{"formula": "Ca2PI(11-20)", "sg": "#166", "case": "slab thickness = 4.3 Å", "xc": "LDA", "electron affinity [eV]": 2.70}
{"formula": "GaAlN2", "sg": "P3m1", "case": "(11-20) surface, 7.9 Å film", "xc": "HSE06@PBE", "electron affinity [eV]": 3.28}
{"formula": "Mg2Zn2STe3(0 1 0)", "sg": "#8", "case": "slab thickness = 6.4 Å", "xc": "PBEsol", "electron affinity [eV]": 3.58}
{"formula": "AlNbO4(0 1 0)", "sg": "#60", "case": "slab thickness = 16.9 Å", "xc": "r2SCAN", "electron affinity [eV]": 3.97}
{"formula": "Ga2GeTe(11-20)", "sg": "#160", "case": "slab thickness = 4.2 Å", "xc": "r2SCAN+D3(BJ)", "electron affinity [eV]": 3.85}
{"formula": "InGa2As3", "sg": "Imm2", "case": "(100) surface, 8.1 Å film", "xc": "PBE", "electron affinity [eV]": 3.88}
{"formula": "BiSbSe3", "case": "Ti substituting for Bi in a sheet, 1 in 4", "xc": "LAK", "remark": "doubtful", "electron affinity [eV]": 4.29}
{"formula": "In2PAs(11-20)", "sg": "#160", "case": "slab thickness = 4.2 Å", "xc": "PBEsol", "electron affinity [eV]": 3.64}